Formula & Symmetry & System & Theory & Remark & Result \\
\hline
gaseous AsF2Br⁻ & - & doublet, anion of: bromodifluoroarsine & ωB97X-D3(BJ) & - & harm. freq. (mode 1/6, ascending) 65 1/cm; harm. freq. (mode 2/6, ascending) 103 1/cm; harm. freq. (mode 3/6, ascending) 144 1/cm; harm. freq. (mode 4/6, ascending) 287 1/cm; harm. freq. (mode 5/6, ascending) 507 1/cm; harm. freq. (mode 6/6, ascending) 657 1/cm \\
diamond cubic Si & Fd-3m & N on Si's site next to N on Si's site, charge 0, D3d symmetry, local vibrational mode: the highest of 2, shared by the defect's N and N, 2-fold degenerate & r2SCAN & - & harmonic frequency 681 1/cm; ω$_{harm}$ (64-site cell, 1 k-point) 669 1/cm; harmonic frequency with ¹⁵N substituted for ¹⁴N at both N atoms of the defect 663 1/cm \\
α-alumina & R$\bar{3}$c & $\mathrm{C_{O}}$-$\mathrm{C_{Al}}$ pair, charge +3, C1 symmetry, local vibrational mode: the highest of 4, shared by the defect's C and C & PBEsol at r²SCAN's lattice & its lab check passed, but had no case like this; the structure may be metastable in r2SCAN & harmonic frequency 1293 1/cm \\
monoclinic hafnium oxide & P2$_{1}$/c & $\mathrm{H_{i}}$-$\mathrm{Nb_{Hf}}$ pair, charge 0, C1 symmetry, local vibrational mode: the 3rd highest of 3 & r2SCAN & - & harmonic frequency 997 1/cm \\
α-cristobalite SiO$_{2}$(101) surface with 4.9 single silanol groups per nm² & - & band of the Si-O stretch of O bonded to Ru and Si (mixed with the motion of the slab's own bonds; one mode per cell) at the reacting site after the step O-H* + RuCp2 → O-Ru(C5H5)* + CpH, slab model with a cell area of 1.6 nm² & PBEsol & such values missed their lab check in r2SCAN+rVV10; the product may have lower forms & harmonic vibrational frequency 989 1/cm \\
monoclinic ZrO2 & P21/c & N on O's site next to interstitial H, charge +2, at a 3-fold site of O, C1 symmetry, local vibrational mode: the 2nd highest of 3, a bend or wag of H across its bond to N & PBEsol at r²SCAN's lattice & - & harmonic frequency 1395 1/cm \\
gaseous Zn(SH) & - & name: (sulfanyl)zinc & ωB97X-D3(BJ) & - & harm. freq. (mode 1/3, ascending) 348 1/cm; harm. freq. (mode 2/3, ascending) 593 1/cm; harm. freq. (mode 3/3, ascending) 2740 1/cm \\
AlN(10$\bar{1}$0) with NH$_{2}$ and H coadsorbed one per site on all first-layer Al and N atoms respectively & - & band of the wag of NH2 bonded to Al (3 modes per cell) at the reacting site after the step N-H* + MoO2Cl2 → N-MoO2Cl* + HCl, slab model with a cell area of 0.9 nm² & r²SCAN+rVV10 & the product may have lower forms; less sure, as it couples to atoms that were held & intensity-weighted average harmonic wavenumber 655 1/cm; vibrational wavenumber in the harmonic approximation with hydrogen exchanged for deuterium 498 1/cm \\
beta-silicon nitride & P6$_{3}$/m & $\mathrm{H_{i}}$-$\mathrm{B_{Si}}$ pair, charge 0, C1 symmetry, local vibrational mode: the highest of 4, mainly a stretch of N-H & RPBE at r²SCAN's lattice & - & harmonic frequency 3224 1/cm \\
disilicon dinitride oxide & Cmc2$_{1}$ & $\mathrm{H_{i}}$-$\mathrm{C_{N}}$ pair, charge 0, C1 symmetry, local vibrational mode: the only one, mainly a stretch of C-H & PBEsol at r²SCAN's lattice & - & harmonic frequency 2902 1/cm \\
GaN(10-10), with one NH2 on each top Ga and one H on each top N & - & band of the Ga-N stretch of NH2 bonded to Ga (mixed with the antisymmetric Ga-N stretch of NH bonded to three Ga; skeletal bend at NH bonded to three Ga; 6 modes per cell), 1.0 nm² cell & r²SCAN+rVV10 & - & intensity-weighted average harmonic wavenumber 616 1/cm; vibrational wavenumber in the harmonic approximation with hydrogen exchanged for deuterium 590 1/cm \\
4H-silicon carbide & - & $\mathrm{H_{i}}$-$\mathrm{Cl_{C}}$ pair, 4H polytype, charge 0, Cs symmetry, local vibrational mode: the highest of 3, mainly a stretch of Si-H & r2SCAN & - & harmonic frequency 2236 1/cm; wavenumber ν̃ in the harmonic approximation for ²H on the defect's H site 1601 1/cm \\
gaseous LaHCl2⁺ & - & doublet, cation of: dichlorohydridolanthanum & ωB97X-D3(BJ) & - & harm. freq. (mode 2/6, ascending) 76 1/cm; harm. freq. (mode 3/6, ascending) 105 1/cm; harm. freq. (mode 4/6, ascending) 397 1/cm; harm. freq. (mode 5/6, ascending) 398 1/cm; harm. freq. (mode 6/6, ascending) 581 1/cm \\
otherwise hydrogen-terminated Ge(110) surface & - & band of the Ge-H stretch of GeH bonded to three Ge (3 modes per cell) at the reacting site after the step Si2H6(g) → Si2H5* + H* (at two bonded surface atoms (bare Ge and bare Ge)), slab model with a cell area of 1.4 nm² & rev-vdW-DF2 & the product may have lower forms & intensity-weighted average harmonic wavenumber 1966 1/cm \\
gaseous XeF3⁻ & - & singlet, anion of: xenon trifluoride & ωB97X-D3(BJ) & - & harm. freq. (mode 1/6, ascending) 94 1/cm; harm. freq. (mode 2/6, ascending) 202 1/cm; harm. freq. (mode 3/6, ascending) 220 1/cm; harm. freq. (mode 4/6, ascending) 238 1/cm; harm. freq. (mode 5/6, ascending) 453 1/cm; harm. freq. (mode 6/6, ascending) 507 1/cm \\
hydroxylated wurtzite ZnO(0001), with 5.6 bridging OH per nm² & - & band of the antisymmetric C-H stretch of CH3 bonded to Si (6 modes per cell) at the reacting site after the step O-H* + SiMe3(NMe2) → O-SiMe3* + HNMe2, 1.1 nm² cell & r²SCAN+rVV10 & such values missed their lab check in r2SCAN+rVV10; the slab has an unscreened polarization field; the product may have lower forms & intensity-weighted average harmonic wavenumber 3080 1/cm; Morse-estimated fundamental ν$_{01}$ 2951 1/cm; vibrational wavenumber in the harmonic approximation with hydrogen exchanged for deuterium 2277 1/cm \\
gaseous SeI2⁻ & - & doublet, anion of: selenium diiodide & ωB97X-D3(BJ) & - & harm. freq. (mode 1/3, ascending) 53 1/cm; harm. freq. (mode 2/3, ascending) 122 1/cm; harm. freq. (mode 3/3, ascending) 158 1/cm \\
β-gallium oxide & C2/m & $\mathrm{O_{i}}$-$\mathrm{O_{i}}$ pair, charge +2, at a 3-fold site of O, C1 symmetry, local vibrational mode: the 2nd highest of 2, shared by the defect's O and O & RPBE at r²SCAN's lattice & its lab check passed, but had no case like this & harmonic frequency 884 1/cm \\
gaseous RuBr2⁻ & - & quartet, anion of: ruthenium dibromide & ωB97X-D3(BJ) & - & harm. freq. (mode 1/4, ascending) 56 1/cm; harm. freq. (mode 2/4, ascending) 57 1/cm; harm. freq. (mode 3/4, ascending) 182 1/cm; harm. freq. (mode 4/4, ascending) 272 1/cm \\
hydroxylated MgO(111), with 13.1 bridging OH per nm² & - & loss peak (mostly the O-H stretch of OH bonded to three Mg) in the infrared difference spectrum (after less before, reacting groups only, field normal to the surface, 20 cm-1 line width) of the step O-H* + HfCl4 → O-HfCl3* + HCl, 0.9 nm² cell & r²SCAN+rVV10 & such values missed their lab check in r2SCAN+rVV10; the product may have lower forms & harmonic vibrational frequency 3903 1/cm \\
ordered Hf$_{0.5}$Zr$_{0.5}$O$_{2}$ & Pc & $\mathrm{H_{i}}$-$\mathrm{F_{O}}$ pair, polar orthorhombic phase, Hf and Zr in alternate (001) planes, charge 0, at a 3-fold site of O, C1 symmetry, local vibrational mode: the 3rd highest of 3 & r2SCAN & - & harmonic frequency 1066 1/cm; ω$_{harm}$ (96-site cell, 1 k-point) 1061 1/cm \\
gaseous AsOBr⁻ & - & doublet, anion of: bromooxoarsenic & ωB97X-D3(BJ) & - & harm. freq. (mode 1/3, ascending) 158 1/cm; harm. freq. (mode 2/3, ascending) 229 1/cm; harm. freq. (mode 3/3, ascending) 943 1/cm \\
carbon & Fd$\bar{3}$m & $\mathrm{H_{i}}$-$\mathrm{B_{C}}$ pair, charge 0, C1 but nearly Cs symmetry, local vibrational mode: the highest of 3, an asymmetric C-H-B stretch & RPBE at r²SCAN's lattice & - & harmonic frequency 2628 1/cm \\